First-principles data

Crystal	Space group	System	Method	Result	observed
cinnabar HgTe	P3_121	-	DFT-PBEsol	a-axis lattice constant 4.518 angstrom; c-axis lattice parameter 10.17 angstrom; theoretical density 9.095 g/cm^3; average nearest-neighbor distance ⟨dNN⟩ 2.743 angstrom	HgTe (F-43m): density 8.079 g/cm³ (single crystal, 290 K)
MnCoPtNi	Pmmm	+3% biaxial strain in the (001) plane	DFT-PBE	a-axis lattice constant 3.792 angstrom; b-axis lattice constant 3.805 angstrom; c-axis lattice parameter 3.625 angstrom; theoretical density 11.67 g/cm^3; average nearest-neighbor distance ⟨dNN⟩ 2.623 angstrom; shortest center-to-vertex distance in the Ni coordination polyhedron 2.623 angstrom	-